Calculated properties

With r²SCAN, we obtain for Ir-193 Mossbauer data on Ca-V-Ir compound Ca2VIr3 in #194 a quadrupole splitting (Ir) of 5.63 mm/s, a field gradient Vzz (Ir) of 35.3 ×10²¹ V/m² and a field gradient's asymmetry (Ir) of 0.46.